Computed values

InSb-I, -1% uniaxial strain along [110] | PBE+D3 | energy relative to the unstrained cell 0.549 meV/atom | uniaxial stress, positive in tension -0.523 GPa
CoNiGeSi (space group P21), +3% uniaxial strain along [010] | PET-MAD-S 1.6 (machine-learned potential) | energy relative to the unstrained cell 4.351 meV/atom | uniaxial stress, positive in tension 3.832 GPa
YSc2In2N5 (space group Imm2, orthorhombic), -0.8% biaxial strain in the (001) plane | DFT-PBEsol | energy relative to the unstrained cell 1.990 meV/atom | mean in-plane stress, positive in tension -3.225 GPa
ordered Sn0.4Si0.6C (space group Cm, monoclinic), -1.2% uniaxial strain along [010] | MACE-MPA-0 (machine-learned potential) | energy relative to the unstrained cell 1.601 meV/atom | uniaxial stress, positive in tension -3.407 GPa
Ag2Cu3AuSn2 (space group Pm, monoclinic), +1% biaxial strain in the (001) plane | CHGNet 0.3.0 (machine-learned potential) (remark: doubtful: it relaxed to a cell whose proportions differ from the given one's by over 8%) | energy relative to the unstrained cell 0.815 meV/atom | mean in-plane stress, positive in tension 0.722 GPa
Zr4Co7Ge6 (space group Im-3m, cubic), +3.6% biaxial strain in the (111) plane, other dimensions held | SevenNet-0 (machine-learned potential) | energy relative to the unstrained cell 34.94 meV/atom | mean in-plane stress, positive in tension 9.870 GPa
PbHgTe2 (space group R3m, rhombohedral), +2.4% biaxial strain in the (0001) plane | MACE-MPA-0+D3(BJ) (machine-learned potential) | energy relative to the unstrained cell 5.908 meV/atom | mean in-plane stress, positive in tension 1.021 GPa
CuAu-I-type GaSb0.5As0.5, +0.8% biaxial strain in the (110) plane | DFT (LDA) | energy relative to the unstrained cell 0.939 meV/atom | mean in-plane stress, positive in tension 0.762 GPa
ordered Hf0.25Ti0.75O2 (space group Immm, orthorhombic), -1% uniaxial strain along [010] | DFT-PBE | energy relative to the unstrained cell 1.438 meV/atom | uniaxial stress, positive in tension -3.930 GPa
NaLaRu2O6 (space group I-42m, tetragonal), -1.6% biaxial strain in the (001) plane | SevenNet-0 (machine-learned potential) | energy relative to the unstrained cell 3.477 meV/atom | mean in-plane stress, positive in tension -2.943 GPa
SiC (space group Pmm2), +3% biaxial strain in the (100) plane | DFT-PBEsol (remark: doubtful) | energy relative to the unstrained cell 24.10 meV/atom
Na3Li3CdBr8 (space group C2/m, monoclinic), -1.5% biaxial strain in the (100) plane | DFT-PBEsol | energy relative to the unstrained cell 1.462 meV/atom | mean in-plane stress, positive in tension -0.646 GPa